{"compound": "SrPt3O6", "space_group": "Cmmm", "method": "DFT-r2SCAN", "total magnetic moment per atom [μB per atom]": 0.0}
{"compound": "ordered Mg0.25Hg0.25Cd0.5Se", "space_group": "I-42m", "method": "DFT-HSE06", "total magnetic moment per atom [μB per atom]": 0.0}
{"compound": "AuCd5", "space_group": "P-62m", "method": "DFT-r2SCAN", "total magnetic moment per atom [μB per atom]": 0.0}
{"compound": "Ir2In3", "space_group": "P-3m1", "method": "DFT-r2SCAN", "total magnetic moment per atom [μB per atom]": 0.0}
{"compound": "Ba2CaP2", "space_group": "P21/c", "method": "r2SCAN+rVV10", "total magnetic moment per atom [μB per atom]": 0.0}
{"compound": "alpha-ZnP2", "method": "DFT-r2SCAN", "total magnetic moment per atom [μB per atom]": 0.0}
{"compound": "K2AgNbS4", "space_group": "Fddd", "method": "DFT-r2SCAN", "total magnetic moment per atom [μB per atom]": 0.0}
{"compound": "NiAs-type PtBi", "method": "DFT-PBEsol", "total magnetic moment per atom [μB per atom]": 0.0}
{"compound": "Pt3SnBi5", "space_group": "P31m", "method": "DFT-r2SCAN", "total magnetic moment per atom [μB per atom]": 0.0}
{"compound": "Hf4Bi3Te", "space_group": "P-6m2", "method": "r2SCAN+rVV10", "total magnetic moment per atom [μB per atom]": 0.0}
{"compound": "Ni47Cu16Sn", "space_group": "I4/mmm", "method": "DFT-r2SCAN", "total magnetic moment per atom [μB per atom]": 0.4}
{"compound": "PtCdSi", "space_group": "Pnma", "method": "DFT-r2SCAN", "total magnetic moment per atom [μB per atom]": 0.0}